| compound | space group | case | method | remark | substitution energy [eV] |
|---|---|---|---|---|---|
| Nb2TiSiC4 | P3m1 | V substituting for Nb (site 2 of 2), 1 in 8 | r²SCAN-L | doubtful: it includes the strain energy of another functional's geometry | 0.0 |
| La2Zr2O7 pyrochlore | - | Si_O (next to 4 La), 1 out of 28 | MACE-MPA-0 (machine-learned potential) | - | 10.2 |
| Cs2CaCl2I2 | I4/mmm | Se substituting for I, 1 in 10 | PBEsol+D3(BJ) | doubtful: it includes the strain energy of another functional's geometry | 3.0 |
| β-MoB2 | R-3m | S_B (site 2 of 2), 1 out of 16 | r²SCAN+SOC | doubtful: it includes the strain energy of another functional's geometry | 6.0 |
| Co3Si | P63/mmc | Re substituting for Si, 1 in 6 | GGA-PBEsol | - | 1.3 |
| Hg3AsS4Br | P63mc | In_Hg, 1 out of 12 | r²SCAN+D4 | doubtful | -0.1 |
| K2Cr2O7 | C2/c | vanadium substitutional on Cr, 1 out of 8 | rSCAN | doubtful: it includes the strain energy of another functional's geometry | -0.8 |
| ScZr4N4 | I4/m | Y substituting for Sc, 1 in 4 | MS-B86bl | doubtful: it includes the strain energy of another functional's geometry | 0.5 |
| Mg2Hf2Ti | I4/mmm | Cu_Mg, 1 out of 10 | r²SCAN | - | 0.3 |
| ilmenite-type ZnGeO3 | - | P_Ge, 1 out of 8 | GGA-PBEsol | - | 0.9 |
| Y3InO | Pm-3m | Cd_In, 1 out of 8 | SCAN | doubtful: it includes the strain energy of another functional's geometry | 0.4 |
| MgCo6P4 | P-6m2 | As_P (9-fold site), 1 out of 12 | DFT-LDA | doubtful: it includes the strain energy of another functional's geometry | 1.5 |
| SrFe2P4 | I4/mmm | S substituting for P, 1 in 16 | SG4 | doubtful: it includes the strain energy of another functional's geometry | 0.3 |
| PtMn | P4/mmm | Ni_Mn, 1 out of 16 | HSE | - | 1.0 |
| AgSO4 | I-4 | Se_O, 1 out of 16 | r²SCAN | - | 1.6 |
| alpha-As2Te3 | C2/m | B substituting for Te (site 3 of 3), 1 in 18 | r²SCAN+D3(BJ) | doubtful | 2.8 |
| In3BN4 | P63mc | C_N (site 1 of 2), 1 out of 16 | r²SCAN+SOC | doubtful: it includes the strain energy of another functional's geometry | 2.9 |
| CdSiAs2 | P-4m2 | In_Si, 1 out of 8 | r²SCAN+D4 | - | -0.6 |
| Pt3In2 | P63/mmc | Cu_Pt, 1 out of 24 | r²SCAN | - | 0.7 |
| VNi | P4/nmm | Co_Ni, 1 out of 16 | AM05 | doubtful: it includes the strain energy of another functional's geometry | 0.1 |
| orthorhombic La2CuO4 | - | Cr_Cu, 1 out of 4 | r²SCAN | - | -3.2 |
| YSc4AlN6 | Cm | C_N (next to 1 Al, 3 Sc and 2 Y), 1 out of 12 | PET-MAD-S 1.6+D3(BJ) (machine-learned potential) | - | 4.1 |
| Mg2Ga | P-62m | Pb_Mg (13-fold site), 1 out of 18 | GGA-PBEsol | - | 0.5 |
| Li7TaO6 | R3 | As substituting for Li (site 1 of 3), 1 in 14 | SOGGA11 | doubtful: it includes the strain energy of another functional's geometry | 6.4 |
| AgAl6 | R-3m | Pb_Ag, 1 out of 4 | HSE | - | 1.4 |
| La2ZnGe | Fm-3m | K_La, 1 out of 16 | r²SCAN | - | 1.4 |
| ScZrN | P3m1 | P_N, 1 out of 9 | rVV10 | doubtful: it includes the strain energy of another functional's geometry | 1.9 |
| stannite-type Cu2HgGeS4 | - | Pd_Hg, 1 out of 4 | r²SCAN | - | 0.3 |
| CaCu4P2 | R-3m | Pb_Cu (6-fold site), 1 out of 16 | r²SCAN+rVV10 | - | 2.8 |
| CaIrO3 | Cmcm | Cl_O (4-fold site), 1 out of 18 | HSE | - | 2.4 |
| BaSr3O4 | Cmmm | Y substituting for Ba, 1 in 4 | r²SCAN+SOC | - | -1.0 |
| SiC | P3m1 | Co_Si (site 4 of 5), 1 out of 20 | GGA-PBEsol | doubtful | 3.8 |